Simulation summary

According to PBE, In2GaNAs2 (I-4m2) has a volume of 22.6 Å³/atom.